Bi₃LaMg₃ (R-3, No. 148); HSE06+SOC; undoped Seebeck coefficient with scattering by density of states (300 K) 773 μV/K; undoped Seebeck coefficient with scattering by density of states (600 K) 406 μV/K; undoped Seebeck coefficient with scattering by density of states (900 K) 278 μV/K